compound & symmetry & method & result \\
\hline
PbSnI4 & P2/m & r2SCAN meta-GGA & hole mass in the heaviest direction 1.47 mₑ; holes' distance to the next band at their edge 1.13 eV; electrons' least distance to the next band, among the states near their edge 0.60 eV; holes' least distance to the next band, among the states near their edge 0.51 eV; distance from the electrons' edge to the other spin's 0.00 eV; distance from the holes' edge to the other spin's 0.00 eV \\
BaCuSi2As3 & P2_1/m & r2SCAN+rVV10 & hole mass in the heaviest direction 3.18 mₑ; holes' distance to the next band at their edge 0.84 eV; electrons' least distance to the next band, among the states near their edge 0.62 eV; holes' least distance to the next band, among the states near their edge 0.47 eV; mean mass of the heavier carrier 0.62 mₑ; contrast between the electrons' and the holes' directions 10.4 \\
corderoite (Hg3S2Cl2) & - & r2SCAN meta-GGA & hole mass in the heaviest direction 2.605 mₑ; holes' distance to the next band at their edge 0.06 eV \\
NaSH (sodium hydrogen sulfide) & P2_1/m & r2SCAN+rVV10 & hole mass in the heaviest direction 2.54 mₑ; holes' distance to the next band at their edge 0.06 eV; least vertical distance from the electrons' band to the next, near its edge 0.54 eV; holes' least distance to the next band, among the states near their edge 0.00 eV; distance from the electrons' edge to the other spin's 0.00 eV; distance from the holes' edge to the other spin's 0.00 eV \\
SrMn2Sb2 & P-3m1 & r2SCAN meta-GGA & hole mass in the heaviest direction 1.40 mₑ; holes' distance to the next band at their edge 0.00 eV; electrons' least distance to the next band, among the states near their edge 0.75 eV; holes' least distance to the next band, among the states near their edge 0.00 eV \\
LaMg2I7 & Cmcm & a calculation of effective masses (r2SCAN on HSE06+D3's structure, without spin-orbit coupling) & hole mass in the heaviest direction 3.56 mₑ; holes' distance to the next band at their edge 0.23 eV; electrons' least distance to the next band, among the states near their edge 0.00 eV; holes' least distance to the next band, among the states near their edge 0.05 eV; distance from the electrons' edge to the other spin's 0.00 eV; distance from the holes' edge to the other spin's 0.00 eV \\
Li3Sb & Fm-3m & r2SCAN meta-GGA & hole mass in the heaviest direction 0.36 mₑ; holes' distance to the next band at their edge 0.31 eV; electrons' least distance to the next band, among the states near their edge 2.23 eV; holes' least distance to the next band, among the states near their edge 0.00 eV; distance from the electrons' edge to the other spin's 0.00 eV; distance from the holes' edge to the other spin's 0.00 eV \\
Tl2HgGeS4 & I-42m & r2SCAN meta-GGA & hole mass in the heaviest direction 3.90 mₑ; holes' distance to the next band at their edge 0.82 eV; electrons' least distance to the next band, among the states near their edge 1.13 eV; holes' least distance to the next band, among the states near their edge 0.53 eV; greatest mass of either carrier in any direction 3.90 mₑ \\
zinc-blende magnesium sulfide & - & r2SCAN+rVV10 & hole mass in the heaviest direction 1.56 mₑ; holes' distance to the next band at their edge 0.00 eV; electrons' least distance to the next band, among the states near their edge 4.30 eV; holes' least distance to the next band, among the states near their edge 0.00 eV \\
CsZn4P3 & P4/mmm & r2SCAN meta-GGA & hole mass in the heaviest direction 3.58 mₑ; holes' distance to the next band at their edge 0.00 eV; electrons' least distance to the next band, among the states near their edge 1.13 eV; holes' least distance to the next band, among the states near their edge 0.00 eV; mean mass of the heavier carrier 0.65 mₑ \\
NbOI2 & C2 & r2SCAN+rVV10 & hole mass in the heaviest direction 30.077 mₑ; holes' distance to the next band at their edge 0.22 eV; mean electron mass within the layers 0.59 mₑ \\
Cs2KScI6 & Fm-3m & r2SCAN+rVV10 & hole mass in the heaviest direction 1.51 mₑ; holes' distance to the next band at their edge 0.00 eV; electrons' least distance to the next band, among the states near their edge 0.00 eV; holes' least distance to the next band, among the states near their edge 0.00 eV; distance from the electrons' edge to the other spin's 0.00 eV; distance from the holes' edge to the other spin's 0.00 eV \\
Zn2B2O5 & P-1 & r2SCAN meta-GGA & hole mass in the heaviest direction 12.53 mₑ; holes' distance to the next band at their edge 0.27 eV; electrons' least distance to the next band, among the states near their edge 1.90 eV; holes' least distance to the next band, among the states near their edge 0.00 eV; distance from the electrons' edge to the other spin's 0.00 eV; distance from the holes' edge to the other spin's 0.00 eV \\
Rb2Sn2O3 & Pm-3m & r2SCAN+rVV10 & hole mass in the heaviest direction 0.56 mₑ; holes' distance to the next band at their edge 0.78 eV; electrons' least distance to the next band, among the states near their edge 0.54 eV; holes' least distance to the next band, among the states near their edge 0.70 eV; distance from the electrons' edge to the other spin's 0.00 eV; distance from the holes' edge to the other spin's 0.00 eV \\
CsRbPb2Br6 & Pm & r2SCAN+rVV10 & hole mass in the heaviest direction 0.44 mₑ; holes' distance to the next band at their edge 1.05 eV; electrons' least distance to the next band, among the states near their edge 0.19 eV; holes' least distance to the next band, among the states near their edge 0.90 eV \\
Tl3AsO4 (thallium(I) arsenate) & P6_3 & r2SCAN meta-GGA & hole mass in the heaviest direction 2.37 mₑ; holes' distance to the next band at their edge 0.23 eV; least vertical distance from the electrons' band to the next, near its edge 0.66 eV; holes' least distance to the next band, among the states near their edge 0.02 eV \\